Simulation summary

Within r2SCAN, cubic ZrAg2Zn [Fm-3m] is found to have a crystallographic density Dx of 8.77 g/cm3, an energy relative to competing phases of 91 meV per atom, a cohesive energy of 3.31 eV atom⁻¹ and a total density of states (TDOS) at EF of 0.35 per eV per atom.